Crystal & Functional & Remark & Result \\
\hline
amorphous Sb43Ag7Se50 & r2SCAN with HSE06's shift & a learned potential made the glass & optical constant n at 1550 nm 3.793 \\
a-Hf0.7Si0.3OxNy (N/(N+O) = 0.5) & r2SCAN with HSE06's shift & a learned potential made the glass & computed optical gap E_opt from Tauc extrapolation 3.44 eV; optical constant n at 633 nm 2.285 \\
a-Ga13S30Sb50Si7 & r2SCAN+rVV10 & a learned potential made the glass & density 4.779 g/cm^3; modulus of elasticity 33.0 GPa; mean coordination 3.12; avg. bond length 2.604 angstrom; formation energy E_f -0.230 eV per atom \\
amorphous Si76B24 oxynitride with 50% N & r2SCAN with HSE06's shift & a learned potential made the glass & computed optical gap E_opt from Tauc extrapolation 5.17 eV; optical constant n at 633 nm 1.760 \\
a-Nb0.94Si0.06O2.47 & r2SCAN+rVV10 & a learned potential made the glass & average cation coordination 5.36; avg. bond length 1.930 angstrom; formation energy E_f -2.84 eV per atom \\
a-As44Ge6S13Te37 & r2SCAN with HSE06's shift & a learned potential made the glass; this method failed a lab check: Tauc gap, between like materials & computed optical gap E_opt from Tauc extrapolation 0.846 eV \\
a-Si0.88Zr0.12O2 & r2SCAN with HSE06's shift & a learned potential made the glass & computed optical gap E_opt from Tauc extrapolation 6.54 eV; optical constant n at 633 nm 1.512 \\
a-Ge6Sb32Se50Te12 & r2SCAN+rVV10 & a learned potential made the glass & density 5.190 g/cm^3; modulus of elasticity 19.1 GPa; mean coordination 2.59; avg. bond length 2.643 angstrom; formation energy E_f -0.155 eV per atom \\
a-Zn0.61Ge0.3W0.09O1.48 & r2SCAN+rVV10 & a learned potential made the glass & density 5.411 g/cm^3; modulus of elasticity 78.9 GPa; average cation coordination 4.46; avg. bond length 1.915 angstrom; formation energy E_f -1.75 eV per atom \\
B21Co69Fe10 amorphous alloy & r²SCAN & a learned potential made the glass & density 8.224 g/cm^3; mean coordination 12.2; avg. bond length 2.404 angstrom; formation energy E_f 0.0180 eV per atom \\
a-Si0.56Y0.3Al0.14OxNy (N/(N+O) = 0.5) & r²SCAN & a learned potential made the glass & static relative permittivity 11.6 \\
a-Al0.405Y0.36Si0.165Ti0.07O1.618 & HSE & a learned potential made the glass & computed band gap including tail states 5.00 eV \\
amorphous Zr34N25Cu22Hf19 & r²SCAN & a learned potential made the glass & density 8.752 g/cm^3; mean coordination 10.6; avg. bond length 2.806 angstrom; formation energy E_f -0.832 eV per atom \\
a-Se28Si39Te33 & r2SCAN with HSE06's shift & a learned potential made the glass & optical constant n at 1550 nm 2.536 \\
a-Si0.5Ca0.29B0.21OxNy (N/(N+O) = 0.13) & r2SCAN+rVV10 & a learned potential made the glass & density 2.605 g/cm^3; modulus of elasticity 74.2 GPa; average cation coordination 4.44; avg. bond length 1.927 angstrom; formation energy E_f -2.76 eV per atom \\
a-La0.44Hf0.3Pb0.2Si0.06O1.58 & r²SCAN & a learned potential made the glass & static relative permittivity 22.1 \\
amorphous Si15As5Te50S30 & r2SCAN with HSE06's shift & a learned potential made the glass; this method failed a lab check: Tauc gap, between like materials & computed optical gap E_opt from Tauc extrapolation 0.846 eV \\
amorphous Si71P29 oxide & r2SCAN+rVV10 & a learned potential made the glass & density 2.339 g/cm^3; modulus of elasticity 63.8 GPa; average cation coordination 4.04; avg. bond length 1.601 angstrom; formation energy E_f -2.73 eV per atom \\
a-Zr0.54Ti0.3Nb0.16O2.08 & r²SCAN & a learned potential made the glass & static relative permittivity 27.1 \\
amorphous Si50Y28Al22 oxide & r2SCAN+rVV10 & a learned potential made the glass & density 3.415 g/cm^3; modulus of elasticity 96.9 GPa; average cation coordination 4.77; avg. bond length 1.917 angstrom; formation energy E_f -3.28 eV per atom \\
a-In0.67Al0.33O1.5 & r²SCAN & a learned potential made the glass & static relative permittivity 13.8 \\
a-Si0.26B0.2C0.45N0.09 (2.850 g/cm3) & r2SCAN with HSE06's shift & a learned potential made the glass; this method failed a lab check: refractive index & optical constant n at 633 nm 2.968 \\
a-Ge0.3Se0.2S0.5 & r2SCAN with HSE06's shift & a learned potential made the glass & optical constant n at 1550 nm 2.145 \\
a-B0.38Si0.32Al0.3O1.66 & r²SCAN & a learned potential made the glass & static relative permittivity 4.65 \\